| formula | case | functional | IAO partial charge of Cr [e] | intrinsic atomic orbital charge on the ethanolamine ligand [e] | average intrinsic atomic orbital (IAO) charge per coordinated water molecule [e] | net atomic charge of the most positive H from IAO population analysis [e] | Cr spin population |
|---|---|---|---|---|---|---|---|
| aqueous species Cr(C2H6NO)(H2O)4²⁺ | octahedral, quartet, ligand bound by 1 alcohol O and 1 amine N; ligand, in any protonation state: ethanolamine | ωB97M-V/SMD//B3LYP-D4 with no outer waters | 1.51 | -0.24 | 0.18 | 0.447 | 2.94 |